First-principles data

cubic C8 Ta1 Ti7 (space group Fm-3m) by r2SCAN -> formation energy -1.0 eV/atom
tetragonal La2 Se4 Sr1 (space group I-42d) by r2SCAN -> formation energy -2.4 eV/atom
Zn2Mn3O8 (space group P63mc) by HSE06 -> formation energy -1.6 eV/atom
rhombohedral Br8 La6 Sb1 (space group R-3) by r2SCAN+rVV10 -> formation energy -1.8 eV/atom
hexagonal As1 La1 Pd1 (space group P63/mmc) by PBEsol -> formation energy -1.3 eV/atom
cubic Ag32 Pd1 Sc31 (space group Im-3m) by PBEsol -> formation energy -0.3 eV/atom
triclinic Mo13 V2 (space group P-1) by r2SCAN -> formation energy -0.1 eV/atom
tetragonal Ba7 Bi3 O2 (space group I4/mmm) by r2SCAN+rVV10 -> formation energy -1.7 eV/atom
orthorhombic B6 C1 Li1 (space group Amm2) by r2SCAN -> formation energy -0.3 eV/atom
monoclinic Ag2 Hg1 S3 Si1 Te1 (space group Cm) by HSE06+D3 -> formation energy -0.3 eV/atom
cubic Ca1 Pt3 (space group Pm-3m) by r2SCAN -> formation energy -0.6 eV/atom
orthorhombic Nb1 O32 Zr15 (space group I222) by r2SCAN -> formation energy -3.6 eV/atom
tetragonal Bi8 Hf1 Lu7 O32 (space group I4) by r2SCAN -> formation energy -2.2 eV/atom
Ba2GeTe4 (space group P21/m) by r2SCAN+rVV10 -> formation energy -1.2 eV/atom
monoclinic Cu3 Li4 Mn3 O16 Sb2 (space group Cm) by r2SCAN -> formation energy -1.7 eV/atom
LuRh3B (space group Pm-3m) by r2SCAN+rVV10 -> formation energy -0.8 eV/atom